AuPt2Ba6 (space group P-31m, no. 162), neutral V_Ba, 27-atom cell; r2SCAN meta-GGA (remark: doubtful); density of states within about 0.4 eV of the Fermi level: 0.624 states/eV per atom
K2Sc2Bi2Se (space group I4/mmm), Sb substituting for Se, 1 in 5; r2SCAN meta-GGA; density of states within about 0.4 eV of the Fermi level: 0.259 states/eV per atom
RuMoV (space group P4/nmm, no. 129), Fe_V, 1 in 8; HSE06 hybrid DFT; density of states within about 0.4 eV of the Fermi level: 0.449 states/eV per atom; spin polarisation near the Fermi level: 9.93 %; net spin moment of the cell: 4.186 μB; largest spin moment on one atom: 3.536 μB
NiCo3P4 (space group Pm, no. 6), Fe_Co (site 1 of 3), 1 in 12; HSE06 hybrid DFT; density of states within about 0.4 eV of the Fermi level: 0.308 states/eV per atom
SnRe3S4Te4 (space group R3m, no. 160), Bi_Te (next to 2 Re and 1 Sn), 1 in 16; OFR2; density of states within about 0.4 eV of the Fermi level: 0.430 states/eV per atom
Ba3ScZr2O9 (space group P-3m1); r2SCAN meta-GGA; density of states within about 0.4 eV of the Fermi level: 0.606 states/eV per atom
CuYMg11 (space group C2/m, no. 12), neutral Cu_Mg (next to 1 Cu, 12 Mg and 1 Y), 52-atom cell; r2SCAN+SOC; density of states within about 0.4 eV of the Fermi level: 0.466 states/eV per atom
Y5Si3 (space group P63/mcm), Li substituting for Si, 1 in 12; HSE06 hybrid DFT; density of states within about 0.4 eV of the Fermi level: 0.533 states/eV per atom
IrBa (space group P63/mmc, no. 194), neutral V_Ir (site 1 of 2), 32-atom cell; BLYP; density of states within about 0.4 eV of the Fermi level: 1.072 states/eV per atom
Mn7Zr6 (space group R-3m, no. 166); r2SCAN meta-GGA; density of states within about 0.4 eV of the Fermi level: 1.090 states/eV per atom; shear modulus (Hill average): 18.88 GPa; Young's modulus (Hill average): 54.60 GPa; elastic constant C11: 207.4 GPa; elastic constant C12: 190.1 GPa; elastic constant C13: 117.5 GPa
Pt9RuMg2 (space group P4/mmm, no. 123), neutral B_i, 24-atom cell; GGA-PBEsol; density of states within about 0.4 eV of the Fermi level: 0.868 states/eV per atom
Cu5Sc6Mg (space group Cmmm, no. 65), neutral V_Cu (site 3 of 3), 36-atom cell; r2SCAN+D3(BJ); density of states within about 0.4 eV of the Fermi level: 0.752 states/eV per atom
Y4Se3S (space group Pm-3m, no. 221), neutral V_Se, 32-atom cell; vdW-DF-cx; density of states within about 0.4 eV of the Fermi level: 0.530 states/eV per atom
Sc4Y (space group I4/mmm, no. 139), neutral V_Sc (next to 12 Sc), 25-atom cell; HISS; density of states within about 0.4 eV of the Fermi level: 1.309 states/eV per atom
InPtV6 (space group Pm-3, no. 200), neutral Pt_In, 32-atom cell; vdW-DF; density of states within about 0.4 eV of the Fermi level: 1.254 states/eV per atom
FeTaTi2 (space group P4/mmm, no. 123); GGA-PBEsol; density of states within about 0.4 eV of the Fermi level: 0.863 states/eV per atom